Simulation summary

## K3Na8Fe(NO3)2(SO4)6·6H2O [R-3]
r2SCAN+U+rVV10 results
remark: the magnetic order is undecided
net magnetization: 0.07 Bohr magnetons per atom

## TlBi [P2₁/m, no. 11]
r2SCAN+rVV10 results
net magnetization: 0.00 Bohr magnetons per atom